Computed values

LDA predicts that orthorhombic K2SBr3Cl3 (Fmm2) has a mean atomic volume of 25.1 Å³ per atom.